Calculated properties

Task: estimate the r2SCAN result for the 14 O atoms (those within 4 Å of the defect) at interstitial H (charge -1; as H on metal; nearest metals In at 1.9 Å, In at 1.9 Å, In at 2.5 Å, In at 3.1 Å and In at 3.4 Å) in amorphous indium zinc oxide with an atomic In:Zn ratio of 2:1 (remark: not checked against measurements; a learned potential made the glass; the structure isn't a minimum in HSE06; usually not the lowest form at this charge; includes a lasting rearrangement of the glass; without the cell's charged background, about 0.2 eV higher per unit of positive charge).
Answer: mean initial-state chemical shift in O 1s binding energy with respect to the same sites in the defect-free host -0.03 eV

Task: estimate the r2SCAN result for the 16 O atoms (those within 4 Å of the defect) at an O vacancy holding one H (charge -1; as H on metal; the missing O was bonded to 2 Ga and 2 Zn; nearest metals Zn at 1.6 Å, Ga at 1.8 Å, Ga at 2.1 Å, Zn at 2.2 Å and Ga at 3.2 Å) in amorphous gallium zinc oxide with an atomic Ga:Zn ratio of 5:1 (remark: not checked against measurements; a learned potential made the glass; metals trap two of the electrons; without the cell's charged background, about 0.2 eV higher per unit of positive charge).
Answer: mean initial-state chemical shift in O 1s binding energy with respect to the same sites in the defect-free host -0.19 eV

Q: What does r2SCAN give for the 10 non-hydroxyl O atoms (those within 4 Å of the defect) at interstitial H (charge -1; as a hydroxyl; nearest metals Zn at 2.5 Å, In at 2.6 Å, In at 2.9 Å, In at 2.9 Å and In at 3.0 Å) in amorphous indium zinc oxide with an atomic In:Zn ratio of 5:1 (remark: not checked against measurements; a learned potential made the glass; it may ionize in a larger cell; metals trap two of the electrons, and in HSE06 such forms are almost never as stable as charge +1; without the cell's charged background, about 0.2 eV higher per unit of positive charge)?
A: The mean initial-state chemical shift in O 1s binding energy with respect to the same sites in the defect-free host is -0.03 eV.

Task: estimate the r2SCAN result for the 99 O atoms in amorphous indium gallium zinc oxide with an atomic ratio of In:Ga:Zn = 1:2:1 (defect-free, quenched sample 8) (remark: not checked against measurements; a learned potential made the glass).
Answer: initial-state O 1s core-electron binding energy (CEBE) relative to the mean of all O atoms, averaged across the 15 with bonds to 2 Ga and 1 Zn -0.12 eV, initial-state O 1s core-electron binding energy (CEBE) relative to the mean of all O atoms, averaged across the 4 with bonds to 2 Ga and 2 Zn 0.44 eV, mean initial-state O 1s BE shift of the 7 atoms with 3 Ga nearest neighbors (vs. the overall O mean) 0.03 eV, initial-state O 1s core-electron binding energy (CEBE) relative to the mean of all O atoms, averaged across the 7 with bonds to 2 In and 1 Ga -0.40 eV, initial-state O 1s core-electron binding energy (CEBE) relative to the mean of all O atoms, averaged across the 5 with bonds to 2 In and 2 Ga 0.16 eV and initial-state O 1s core-level shift (CLS) averaged over the 6 sites bonded to 2 In, 1 Ga and 1 Zn and referenced to the mean binding energy of all O sites -0.04 eV

Q: What does r2SCAN give for the 14 O atoms (those within 4 Å of the defect) at an O vacancy holding one H (charge +1; as H on metal; the missing O was bonded to 2 Ga and 1 Zn; nearest metals Zn at 1.9 Å, Ga at 2.0 Å, Ga at 3.1 Å, Zn at 3.3 Å and Zn at 3.5 Å) in amorphous gallium zinc oxide with an atomic Ga:Zn ratio of 1:1 (remark: not checked against measurements; a learned potential made the glass; without the cell's charged background, about 0.2 eV higher per unit of positive charge)?
A: The mean initial-state chemical shift in O 1s binding energy with respect to the same sites in the defect-free host is 0.12 eV.

Q: What does r2SCAN give for the 13 O atoms (those within 4 Å of the defect) at an O vacancy (charge 0; the missing O was bonded to 4 Zn; nearest metals Zn at 1.6 Å, Zn at 1.7 Å, Zn at 1.8 Å, Zn at 1.8 Å and Ga at 3.5 Å) in amorphous indium gallium zinc oxide with an atomic ratio of In:Ga:Zn = 1:1:4 (remark: not checked against measurements; a learned potential made the glass)?
A: The mean initial-state chemical shift in O 1s binding energy with respect to the same sites in the defect-free host is 0.02 eV.

Q: What does r2SCAN give for the 9 O atoms (those within 4 Å of the defect) at an O vacancy (charge 0; the missing O was bonded to 1 Ga and 2 Zn; nearest metals Zn at 1.6 Å, Zn at 1.6 Å, Ga at 1.6 Å, Zn at 3.2 Å and Zn at 3.4 Å) in amorphous Ga-Zn oxide (Ga:Zn = 1:5) (remark: not checked against measurements; a learned potential made the glass)?
A: The mean initial-state chemical shift in O 1s binding energy with respect to the same sites in the defect-free host is 0.05 eV.

Task: estimate the r2SCAN result for the 12 non-hydroxyl O atoms (those within 4 Å of the defect) at interstitial H (charge +1; as a hydroxyl; nearest metals In at 2.4 Å, Zn at 2.5 Å, Zn at 2.6 Å, In at 2.6 Å and In at 2.6 Å) in amorphous indium gallium zinc oxide with an atomic ratio of In:Ga:Zn = 3:1:1 (remark: not checked against measurements; a learned potential made the glass; without the cell's charged background, about 0.2 eV higher per unit of positive charge).
Answer: mean initial-state chemical shift in O 1s binding energy with respect to the same sites in the defect-free host 0.14 eV

Task: estimate the r2SCAN result for the 11 non-hydroxyl O atoms (those within 4 Å of the defect) at interstitial H (charge +1; as a hydroxyl; nearest metals Zn at 2.4 Å, Zn at 2.4 Å, Zn at 2.5 Å, In at 2.7 Å and Zn at 2.7 Å) in amorphous indium zinc oxide with an atomic In:Zn ratio of 1:5 (remark: not checked against measurements; a learned potential made the glass; without the cell's charged background, about 0.2 eV higher per unit of positive charge).
Answer: mean initial-state chemical shift in O 1s binding energy with respect to the same sites in the defect-free host 0.18 eV

Q: What does r2SCAN give for the 11 O atoms (those within 4 Å of the defect) at an O vacancy (charge +2; the missing O was bonded to 3 In; nearest metals In at 2.0 Å, In at 2.1 Å, In at 2.2 Å, In at 3.4 Å and In at 3.6 Å) in amorphous form of In2O3 (remark: not checked against measurements; a learned potential made the glass; without the cell's charged background, about 0.2 eV higher per unit of positive charge)?
A: The mean initial-state chemical shift in O 1s binding energy with respect to the same sites in the defect-free host is 0.15 eV.

Task: estimate the r2SCAN result for the 14 non-hydroxyl O atoms (those within 4 Å of the defect) at interstitial H (charge +1; as a hydroxyl; nearest metals Zn at 2.4 Å, Ga at 2.6 Å, In at 2.7 Å, Ga at 2.9 Å and Ga at 3.3 Å) in amorphous indium gallium zinc oxide with an atomic ratio of In:Ga:Zn = 1:4:1 (remark: not checked against measurements; a learned potential made the glass; without the cell's charged background, about 0.2 eV higher per unit of positive charge).
Answer: mean initial-state chemical shift in O 1s binding energy with respect to the same sites in the defect-free host 0.08 eV

Q: What does r2SCAN give for the 11 O atoms (those within 4 Å of the defect) at an O vacancy (charge +2; the missing O was bonded to 3 Ga; nearest metals Ga at 2.1 Å, Ga at 2.1 Å, Ga at 2.6 Å, Ga at 2.8 Å and Zn at 2.9 Å) in amorphous gallium zinc oxide with an atomic Ga:Zn ratio of 2:1 (remark: not checked against measurements; a learned potential made the glass; without the cell's charged background, about 0.2 eV higher per unit of positive charge)?
A: The mean initial-state chemical shift in O 1s binding energy with respect to the same sites in the defect-free host is 0.23 eV.

Q: What does r2SCAN give for the 12 O atoms (those within 4 Å of the defect) at an O vacancy (charge +2; the missing O was bonded to 2 In and 2 Zn; nearest metals Zn at 2.1 Å, Zn at 2.2 Å, In at 2.3 Å, In at 2.8 Å and In at 3.3 Å) in amorphous indium zinc oxide with an atomic In:Zn ratio of 1:1 (remark: not checked against measurements; a learned potential made the glass; without the cell's charged background, about 0.2 eV higher per unit of positive charge)?
A: The mean initial-state chemical shift in O 1s binding energy with respect to the same sites in the defect-free host is 0.36 eV.

Task: estimate the r2SCAN result for the 15 O atoms (those within 4 Å of the defect) at an O vacancy holding two H (charge 0; as two H on metals; the missing O was bonded to 2 In and 2 Zn; nearest metals In at 2.2 Å, In at 2.2 Å, Zn at 2.4 Å, Zn at 3.1 Å and Zn at 3.1 Å) in amorphous In-Ga-Zn oxide (In:Ga:Zn = 2:1:3) (remark: not checked against measurements; a learned potential made the glass).
Answer: mean initial-state chemical shift in O 1s binding energy with respect to the same sites in the defect-free host -0.10 eV

Q: What does r2SCAN give for the 12 O atoms (those within 4 Å of the defect) at interstitial H (charge -1; as H on metal; nearest metals Zn at 1.6 Å, Zn at 2.4 Å, Zn at 2.4 Å, Zn at 2.7 Å and Zn at 3.2 Å) in amorphous indium zinc oxide with an atomic In:Zn ratio of 1:3 (remark: not checked against measurements; a learned potential made the glass; usually not the lowest form at this charge; includes a lasting rearrangement of the glass; without the cell's charged background, about 0.2 eV higher per unit of positive charge)?
A: The mean initial-state chemical shift in O 1s binding energy with respect to the same sites in the defect-free host is -0.07 eV.

Q: What does r2SCAN give for the 84 O atoms in amorphous In-Ga-Zn oxide (In:Ga:Zn = 1:3:6) (defect-free, quenched sample 7) (remark: not checked against measurements; a learned potential made the glass)?
A: The initial-state O 1s core-electron binding energy (CEBE) relative to the mean of all O atoms, averaged across the 14 with bonds to 2 Ga and 1 Zn is 0.16 eV, the mean initial-state O 1s BE shift of the 3 atoms with 3 Ga nearest neighbors (vs. the overall O mean) is 0.43 eV, the initial-state O 1s core-electron binding energy (CEBE) relative to the mean of all O atoms, averaged across the 12 with bonds to 1 Ga and 2 Zn is -0.16 eV, the initial-state O 1s core-electron binding energy (CEBE) relative to the mean of all O atoms, averaged across the 15 with bonds to 1 Ga and 3 Zn is 0.21 eV, the initial-state O 1s core-level shift (CLS) averaged over the 12 sites bonded to 1 In, 1 Ga and 1 Zn and referenced to the mean binding energy of all O sites is -0.18 eV and the initial-state O 1s core-level shift (CLS) averaged over the 5 sites bonded to 1 In, 1 Ga and 2 Zn and referenced to the mean binding energy of all O sites is 0.20 eV.